trigonal TaNi₃Ga₂ (space group P-3m1) was studied in r2SCAN meta-GGA, where its K0 equals 194 GPa.

rhombohedral magnesium cyanamide (space group R-3m) was studied in r2SCAN meta-GGA, where its K0 equals 106 GPa.

tetragonal U₂Co₂Sn (space group P4/mbm) (without spin polarization) was studied in r2SCAN meta-GGA, where its K0 equals 154 GPa.

rhombohedral trinickel disulfide was studied in r2SCAN meta-GGA, where its K0 equals 139 GPa.

Within r²SCAN+rVV10, orthorhombic Tl₂HgO₂ (space group C222₁) is found to have a K0 of 29 GPa.

tetragonal TiIn (space group P4/mmm) was studied in r2SCAN meta-GGA, where its K0 equals 107 GPa.

Within r2SCAN meta-GGA, Ba3MgSi2O8 (space group P-3m1) is found to have a K0 of 103 GPa.

trigonal thallium nitrite (space group P3₁21) was studied in r²SCAN+rVV10, where its K0 equals 31 GPa.